{"compound": "chalcopyrite CdSnAs₂", "system": "+1% uniaxial strain parallel to [110]", "method": "HISS", "average volume per atom [A^3/atom]": 27.9}
{"compound": "Ag3In", "space_group": "P63/mmc", "system": "on the lattice of Pd3In", "method": "MS-PBEl", "electronic DOS in a window of about ±0.2 eV centered on the Fermi energy [states/eV per atom]": 0.264}
{"compound": "Sn3Pb2Si3", "space_group": "P3m1", "system": "-0.5% biaxial strain in the (10-10) plane", "method": "r2SCAN", "strain energy [meV atom⁻¹]": 0.531, "avg. in-plane stress (+ = tension) [GPa]": -0.561}
{"compound": "monoclinic IO₂F", "space_group": "Cc, no. 9", "system": "+1% isotropic strain within the (010) plane", "method": "PBEsol+D3(BJ)", "remark": "doubtful: this method may have relaxed the cell to another structure than the given one", "theoretical direct band gap [eV]": 1.980}